| Formula | Case | Functional | Mixing energy relative to isostructural AsSbCl3I3 and AsSbBr3I3 sheets [meV atom⁻¹] |
|---|---|---|---|
| As2Sb2Br3Cl3I6 | free-standing 2D crystal | DFT-PBE | 1.136 |